Simulation summary

1. amorphous HfO2 slab terminated by 6.7 F per nm², MoCl5 adsorbed on a full inhibitor layer of butanethiol (bound by BuSH + F* → C4H9S* + HF; 4.2 per nm²), less one molecule per cell,, in-plane cell area 1.19 nm²: transition-state theory on r²SCAN+rVV10 (remark: not checked against measurements; one patch of a glass that a learned potential made; the slab has a lower form; with estimated vibrations) Arrhenius activation energy of molecular desorption (400 °C) 1.00 eV, log10 of the prefactor of molecular desorption in s⁻¹ (400 °C) 18.6, log10 of the rate constant of molecular desorption in s⁻¹ (250 °C) 8.9, log10 of the rate constant of molecular desorption in s⁻¹ (400 °C) 11.1, log10 of the rate constant of molecular desorption in s⁻¹ (550 °C) 12.4
2. TiN(111), with a full layer of O in the places of the next N, and H on one O in three, tricarbonyl(trimethylenemethane)ruthenium adsorbed on a full inhibitor layer of 3-hexyne (bound by hexyne + H* → C6H11*; 3.1 per nm²), 1.62 nm² cell: optB88-vdW//r²SCAN+rVV10 (remark: not checked against measurements) molecular adsorption energy (negative if bound) -0.54 eV
3. amorphous SiO2 surface with an OH density of 4.1 nm⁻², reaction O-H* + Ir(MeCp)(chd) → O-Ir(chd)* + MeCpH (Ir(MeCp)(chd) = (1,3-cyclohexadiene)(methylcyclopentadienyl)iridium) at a full inhibitor layer of (dimethylamino)trimethylsilane (bound by SiMe3(NMe2) + H* → SiC3H9* + C2H7N; 2.8 per nm²), in-plane cell area 1.45 nm²: ωB97M-V//r²SCAN+rVV10 (remark: not checked against measurements; from a constrained structure, not a true saddle; one patch of a glass that a learned potential made; the slab has a lower form) transition-state energy (relative to the separated reactants) 3.29 eV, activation barrier (from the adsorbed state) 4.05 eV, shift of the transition-state energy by the inhibitor (inhibited less uninhibited surface, each at its best site) 2.29 eV